hexagonal GeNiZr [P63mc, no. 186], (10-10) face, 14.1 Å thin film by r2SCAN → surface energy γ 2.35 J/m^2